| formula | space group | functional | energy of formation [eV/atom] |
|---|---|---|---|
| La3As2 | P-3m1 | r²SCAN+rVV10 | -1.4 |
| calcium hexaborate (CaB6O10) | P2_1/c | r²SCAN | -2.7 |
| NbYbCa2O6 | Pc | r²SCAN | -3.3 |
| SnCdFr2 | Cmcm | r²SCAN | -0.2 |
| Sr2ClF3 | P-3m1 | r²SCAN | -3.9 |
| Cu5Pd6W | Cmmm | r²SCAN | -0.1 |
| CuMnLaSi2 | I-4m2 | r²SCAN | -0.6 |
| ZnAuMg2 | P2_1/m | r²SCAN | -0.4 |
| BeCs2GeTe4 | Fddd | r²SCAN+rVV10 | -0.7 |
| LaCa3Te4 | Cmmm | r²SCAN+rVV10 | -1.9 |
| Sr2GeSe4 | P21 | r²SCAN+rVV10 | -1.5 |
| Fe2MnGeH | P4/mmm | r²SCAN | -0.1 |
| PdAu5Zn6 | Cmmm | r²SCAN | -0.3 |
| Fe2Ta4C | Fd-3m | r²SCAN | -0.3 |
| C28H24CoN18 | P-1 | r²SCAN+rVV10 | 0.1 |
| In3IrY8 | P6_3mc | r²SCAN | -0.6 |